Computed values

amorphous oxide with a metal composition of In:Ga:Zn = 1:2:1, Zn atom (bonded to 4 O at 1.94 to 2.06 Å), defect-free, melt-quenched sample 7 | r2SCAN with semicore states (remark: such values missed their lab check; a learned potential made the glass) | C_Q (e²qQ/h) of ⁶⁷Zn 17.9 MHz
cleavage of the Si–O bond by aqueous HF2⁻ in the SiF3-OSiH3 cluster model of SiO2, no extra explicit H2O, [etchant] = 1 M, associative mechanism | PBE0-D3(BJ)/SMD//B3LYP-D4 (remark: this method missed its lab check; with so few waters the barrier may be far off) | Gibbs free energy of activation ΔG‡ at 25 °C for the greatest climb from the reactants or any previously reached minimum 62.0 kJ/mol | log10(k_Eyring/s⁻¹) per bond at 25 °C with 1 mol/L etchant 1.9
alpha-Al2O3 in No. 167, Si incorporated on the Al sublattice adjacent to Zr incorporated on the Al sublattice, charge -2, atom: Si with 3 O at 1.93 Å and 1 Al at 2.37 Å, part of the defect | HSE06 ΔSCF on r2SCAN geometries (remark: such values missed their lab check; the frozen core may make Si's shifts 10 to 20% too large) | Si 2p core-level binding energy shift relative to substitutional Si on the Al site in charge state +1 -5.74 eV
bixbyite In2O3, Ru incorporated on the In sublattice, In site with O coordination number 6 and average bond distance 2.18 Å, supercell moment 3 μB for charge +2, 2 μB for charge +1 | HISS (remark: such barriers missed their lab check, and real ones can be far lower) | Marcus activation energy for electron capture by the defect in charge state +2 0.43 eV
a free-standing (001) film of 6 cation layers cut from monoclinic (P21/c) Hf0.5Zr0.5O2, Hf and Zr in alternate planes, 2×1 cell, bare, doped with 1 La for Hf and 1 F for O per 53 Å² cell, dopants in the outermost cation layer at the face with the lower vacuum level before doping | one-shot HSE06 on r2SCAN+rVV10 orbitals and geometries (remark: not checked against measurements; the k-mesh can miss a band edge) | IP at the higher-vacuum-level face (pre-doping) 8.86 eV | IE at the face with the lower vacuum level in the undoped film 7.46 eV | electron affinity at the face with the higher vacuum level before doping 3.25 eV | electron affinity at the face with the lower vacuum level before doping 1.85 eV | theoretical energy gap (counting any surface states) 5.61 eV
CCCH2CHC(O)O* → CCCH2CC(O)O* + H* on Ir(100) | RPBE//rev-vdW-DF2 | forward barrier Ea,fwd, referenced to the adsorbed reactant 0.39 eV
amorphous Al2O3 film on amorphous InGa3Zn2O8, O atom (bonded to 3 Al at 1.77 to 1.84 Å; 3.1 Å from the defect's centre; 3.4 Å into the amorphous Al2O3 from the interface) at an O vacancy (charge 0; 1.2 Å into the amorphous Al2O3 from the interface) in a stack | r2SCAN ΔSCF on HSE06 geometries (remark: atoms' shifts narrowly missed their lab check; one small model of the interface; includes a wider rearrangement of the stack; atoms move off their sites) | EB − ⟨EB⟩ for O 1s (average taken inside the amorphous Al2O3 without the defect) 0.05 eV
SiO2 in No. 136, rutile-type structure, uniaxial tension along [110], other stresses relaxed | RPBE (remark: not checked against measurements; in r2SCAN an instability sets in before the peak) | nominal tensile strain at the stress maximum 12.5 %
Ru at the coherent interface of Rh(111) with Ru(0001), areal solute density 1/0.75 nm⁻², commensurate 1:1 surface cells, θ = 0°, ε(Ru) = -0.6%, -0.6% | r2SCAN (remark: not checked against measurements; an idealized interface, with no sites tried inside the Ru; the host has moments that may be an artifact; the conductor would break within itself first) | ΔE_seg at the Ru fracture surface, referenced to the substitutional solute in bulk Rh (< 0 favors segregation) 1.33 eV
protolytic elimination of HF from W(OH)F5 + H2O to form W(OH)2F4 in the gas phase | transition-state theory with Eckart tunneling on ωB97M-V//ωB97X-D3(BJ) (remark: this method missed its lab check on rates) | log10 of the bimolecular rate constant in cm³/(molecule·s) at 100 °C (high-pressure limit) -23.9 | log10 of the bimolecular rate constant in cm³/(molecule·s) at 200 °C (high-pressure limit) -21.9 | log10 of the bimolecular rate constant in cm³/(molecule·s) at 300 °C (high-pressure limit) -20.7 | log10 of the bimolecular rate constant in cm³/(molecule·s) at 400 °C (high-pressure limit) -19.7
Si(110) slab with H atoms on the remaining surface sites, band of the antisymmetric C-H stretch of CH3 bonded to Si (2 modes per cell) at the reacting site after the step Ga(CH3)3(g) → Ga(CH3)2* + CH3* (at two bonded surface atoms (bare Si and bare Si)), A_cell = 1.3 nm² | rev-vdW-DF2 (remark: not checked against measurements; the product may have lower forms) | IR intensity per cell from the dynamic dipole normal to the surface 0.1 km/mol
protonolysis channel of the gas-phase HfI4 + CH3C(O)OH reaction leading to Hf(CH3C(O)O)I3 + HI | transition-state theory with Eckart tunneling on PBE0-D3(BJ)//ωB97X-D3(BJ) (remark: the same calculation in ωB97M-V missed its lab check on rates) | log10 of the bimolecular rate constant in cm³/(molecule·s) at 100 °C (high-pressure limit) -14.9 | log10 of the bimolecular rate constant in cm³/(molecule·s) at 200 °C (high-pressure limit) -14.8 | log10 of the bimolecular rate constant in cm³/(molecule·s) at 300 °C (high-pressure limit) -14.7 | log10 of the bimolecular rate constant in cm³/(molecule·s) at 400 °C (high-pressure limit) -14.6
amorphous In-Ga-Zn oxide (In:Ga:Zn = 3:1:1), 42 In atoms, defect-free, quenched sample 6 | LAK on r2SCAN geometries (remark: such values missed their lab check, which had only other elements; a learned potential made the glass) | mean absolute C_Q(¹¹⁵In) (all sites) 203 MHz | magnitude of the ¹¹⁵In quadrupole coupling constant C_Q averaged over the 18 atoms with 5 O nearest neighbors 231 MHz | magnitude of the ¹¹⁵In quadrupole coupling constant C_Q averaged over the 23 atoms with 6 O nearest neighbors 177 MHz
isolated Mn adatom on strained Ag(111) (in-plane εxx = εyy = −3%) | transition-state theory on RPBE with r2SCAN+rVV10's prefactor (remark: not checked against measurements; only a scale, as the barrier is under 3 kT) | hopping rate per path in the easiest direction at 25 °C 4.6e+11 s⁻¹ | hopping rate per path in the easiest direction at 100 °C 5.8e+11 s⁻¹ | hopping rate per path in the easiest direction at 250 °C 7.7e+11 s⁻¹ | hopping rate per path in the easiest direction at 400 °C 9e+11 s⁻¹
CH3CH(CH3)OH* → CH3C(CH3)OH* + H* on Ru(0001) with 0.6 p-cymene molecules per nm² preadsorbed, 1.59 nm² cell, cymene: p-cymene | harmonic transition-state theory on rev-vdW-DF2 (remark: this method missed its lab check on clean surfaces' barriers; may be too fast, as any rise to the separated fragments isn't counted) | log10 kf(200 °C) in s⁻¹ 4.8 | log10 kf(300 °C) in s⁻¹ 6.1 | log10 kf(400 °C) in s⁻¹ 7.0
a-InGaZnO4 (6.9 OH/nm²), Zr atom (in C6H16N2Zr; bonded to 2 N, and to 2 O of the surface) of the adsorbed product of the step O-H* + O-Zr(NEtMe)3* → (O)2Zr(NEtMe)2* + HNEtMe (earlier: Zr(NEtMe)4 binds at O-H and loses NEtMe as HNEtMe), adsorbate coverage of 0.86 per nm² | HSE06 ΔSCF on r2SCAN+rVV10 geometries (remark: not checked against measurements; one small patch, and a learned potential made the glass; the surface is metastable, as it has a lower form; the product may have lower forms; less sure for a transition metal in a compound) | core-level Zr 3d5/2 binding-energy shift (relative to Zr bonded to 4 N in gaseous Zr(NEtMe)4) 0.11 eV
gas-phase dissociative electron attachment e⁻ + NbF5(SMe2) → NbF4(SMe2)⁻ (as loosely held pieces) + F | B2GP-PLYP-D3(BJ)//ωB97X-D3(BJ) (remark: not checked against measurements) | thermodynamic threshold energy at 0 K 4.39 eV
monoclinic HfO2, Pd incorporated on the Hf sublattice, defect charge -3, electron spin 1/2, point symmetry ~C1 | DD-PBE0 on HSE06 geometries | summed spin population Σρ(Hf) 0.02 electrons | summed spin population Σρ(O) 0.21 electrons | summed spin population Σρ(Pd) 0.76 electrons
zinc-blende InP in F-43m, In on P's site, charge -2, atom: P with 4 In at 2.52 to 2.59 Å, 4.3 Å from the defect | HSE06 ΔSCF on r2SCAN geometries (remark: such values missed their lab check, which had only other elements; one k-point can split like atoms by about 0.3 eV) | ΔEB(P 2p) relative to the perfect crystal -0.59 eV
extra Rh atom in phosphosilicate glass with one P to eight Si, charge q = +3, EF − E_VBM = Eg/2, mean of the per-cell minimum-energy sites | DD-PBE0 on r2SCAN geometries (remark: not checked against measurements; the glass is a bond-switching model) | solution energy relative to an isolated Rh atom 3.35 eV
the reaction AlI3* → AlI2* + I* on Al-terminated Al3Ta(110) precovered with 8.6 CH3O per nm², 1.4 nm² cell | harmonic transition-state theory on r2SCAN+rVV10//rev-vdW-DF2 (remark: the same calculation in rev-vdW-DF2 missed its lab check on clean surfaces' barriers; the layer has a lower arrangement that the search missed; the surface itself rearranges; only an estimate, as no saddle converged; may be too fast, as any rise to the separated fragments isn't counted) | log10 of the reactive sticking probability at 300 °C, assuming no blocking by the layer -8.0
Ge, C at a substitutional site adjacent to S at a substitutional site, at the measured lattice, charge +1, spin 1/2, about C3v symmetry, nucleus: Ge with 4 Ge at 2.44 to 2.46 Å, 3.52 Å from the atom with the most spin, mean of 3 alike | DD-PBE0 on HSE06 geometries (remark: the isotropic part lacks core polarization) | ⁷³Ge isotropic HF parameter a -11.1 MHz | uniaxial part (A∥ − A_iso)/2 of the Ge-73 hyperfine tensor -2.30 MHz
pristine RuO2(110), ordered monolayer of the amine C8H19N (R-NH2 → RNH2*, R = octyl), 5.1 × 10¹⁴ molecules/cm², 2 per cell | BEEF-vdW on rev-vdW-DF2 geometries (remark: not checked against measurements; r2SCAN+rVV10's magnetism here may be an artefact) | work function Φ of the uncoated substrate 5.78 eV
C6H6 adsorbed on the Mo(321) surface precovered with 16.2 × 10^14 O atoms/cm², lateral cell area: 1.11 nm² | rev-vdW-DF2 (remark: this method missed its lab check on clean surfaces; it binds differently on the clean surface) | E_ads − E_ads(clean surface), positive if weaker 1.84 eV